Calculated properties

r2SCAN+rVV10 run on KNaPuBr6 (space group P-31c) finished: electron effective mass m* = 36.00 m₀